{"formula": "cubic Li6MnCl8", "sg": "Fm-3m", "xc": "HSEsol", "net magnetization [Bohr magnetons per atom]": 0.3}
{"formula": "cubic NiHgF3", "sg": "Pm-3m", "case": "magnetic ordering: ferromagnetic", "xc": "hybrid DFT (HSE06)", "net magnetization [Bohr magnetons per atom]": 0.5}
{"formula": "tetragonal Sr2TiRuO6", "sg": "P4/mmm", "case": "under an applied pressure of 3 GPa", "xc": "DFT (PBEsol)", "net magnetization [Bohr magnetons per atom]": 0.0}
{"formula": "monoclinic MoCrSi2", "sg": "P2_1", "case": "-2.4% equibiaxial strain in (001), other strain components zero", "xc": "revPBE", "remark": "doubtful", "net magnetization [Bohr magnetons per atom]": 0.0}
{"formula": "tetragonal chromium niobate", "sg": "I-4m2", "case": "+1% isotropic strain within the (110) plane", "xc": "r²SCAN+rVV10", "net magnetization [Bohr magnetons per atom]": 0.5}
{"formula": "hexagonal AuCoAs", "sg": "P-62m", "case": "under an applied pressure of 5 GPa", "xc": "DFT (PBE)", "net magnetization [Bohr magnetons per atom]": 0.3}
{"formula": "cubic Sr2BiFeO6", "sg": "Fm-3m", "xc": "hybrid DFT (HSE06)", "remark": "not the ground state", "net magnetization [Bohr magnetons per atom]": 0.5}
{"formula": "monoclinic BiVS4", "sg": "P2/m", "xc": "PBE+D3(BJ)", "net magnetization [Bohr magnetons per atom]": 0.0}
{"formula": "tetragonal PtCo2Ni", "sg": "P4/mmm", "case": "same cell size and shape as FeCo2Ni", "xc": "DFT (PBE)", "net magnetization [Bohr magnetons per atom]": 1.1}
{"formula": "orthorhombic MnCoPdNi", "sg": "Pmm2", "case": "+1% isotropic strain within the (010) plane", "xc": "DFT (PBEsol)", "net magnetization [Bohr magnetons per atom]": 1.5}
{"formula": "CsCl-type CuZr", "case": "under uniaxial strain of +1.6% in the [110] direction, other dimensions fixed", "xc": "DFT (PBEsol)", "remark": "doubtful", "net magnetization [Bohr magnetons per atom]": 0.1}
{"formula": "cubic FeCoNi2", "sg": "Fm-3m", "xc": "DFT (PBE)", "net magnetization [Bohr magnetons per atom]": 1.4}
{"formula": "Ge2VBiS5", "sg": "P3m1", "case": "at 1.5 GPa", "xc": "r²SCAN+rVV10", "net magnetization [Bohr magnetons per atom]": 0.2}
{"formula": "rhombohedral Mn3Co3S8", "sg": "R-3m", "case": "+1.2% isotropic strain within the (0001) plane", "xc": "BLYP", "net magnetization [Bohr magnetons per atom]": 0.4}
{"formula": "rhombohedral CdCoSe2", "sg": "R3m", "xc": "DFT (r2SCAN)", "net magnetization [Bohr magnetons per atom]": 0.7}
{"formula": "rhombohedral LiVSe2", "sg": "R-3m", "xc": "hybrid DFT (HSE06)", "net magnetization [Bohr magnetons per atom]": 0.5}
{"formula": "orthorhombic SnCuO2", "sg": "Imma", "xc": "rev-vdW-DF2", "net magnetization [Bohr magnetons per atom]": 0.1}
{"formula": "Co", "sg": "Fm-3m", "xc": "DFT (PBEsol)", "net magnetization [Bohr magnetons per atom]": 1.6, "observed": "saturation moment per atom = 1.7 μB (fcc, bulk phase value)"}
{"formula": "cubic YCo2", "sg": "Fd-3m", "case": "same cell size and shape as ZrCo2", "xc": "DFT (PBEsol)", "remark": "doubtful", "net magnetization [Bohr magnetons per atom]": 0.0, "observed": "unstrained YCo2 (amorphous): saturation moment per atom = 1.07 μB (per Co atom, extrapolated to 0 K)"}
{"formula": "rhombohedral lanthanum ferrite", "sg": "R-3c", "case": "-4.5% equibiaxial strain in (0001), other strain components zero", "xc": "DFT (PBE)", "net magnetization [Bohr magnetons per atom]": 0.0, "observed": "unstrained LaFeO3 (orthorhombic perovskite, Pnma): saturation moment per atom = 0.0088 μB (single crystal, in a saturating field, weak ferromagnetic moment of canted antiferromagnet)"}
{"formula": "orthorhombic TaW2ReSe8", "sg": "Pmm2", "case": "-0.8% uniaxial strain parallel to [001]", "xc": "PBE+D3(BJ)", "net magnetization [Bohr magnetons per atom]": 0.0}
{"formula": "triclinic K6CoGe2O8", "sg": "P-1", "xc": "PBE+U", "net magnetization [Bohr magnetons per atom]": 0.2}
{"formula": "tetragonal FeCo4", "sg": "I4/mmm", "case": "-2% uniaxial strain parallel to [100]", "xc": "DFT (PBE)", "net magnetization [Bohr magnetons per atom]": 1.8, "observed": "unstrained Fe0.2Co0.8 (alloy): saturation moment per atom = 1.95 μB"}
{"formula": "orthorhombic CsFePO4", "sg": "Pna2_1", "xc": "PBE+U", "net magnetization [Bohr magnetons per atom]": 0.0}